{"formula": "low-density a-InGaZnO4 model with ρ = 4.75 g·cm⁻³", "case": "O atom (bonded to 2 In and 1 Ga at 1.85 to 2.18 Å), sample 3, generated by quenching, no defect introduced", "xc": "HSE06 on r2SCAN geometries", "remark": "such values missed their lab check; a learned potential made the glass", "C_Q(¹⁷O) [MHz]": 5.95}